Within HSEsol, CdCuF4 (space group I4/mcm) is found to have a calculated widest gap near the Fermi level of 4.844 eV, a calculated gap between filled and empty levels of 4.844 eV and a largest spin moment on one atom of 0.814 μB. Within PET-MAD-S 1.6 (machine-learned potential), the neutral Zr vacancy in Zr2Ir intermetallic (space group #140) (in the zirconium-rich limit, using a cell of 24 atoms) is found to have a defect formation energy of 2.5 eV.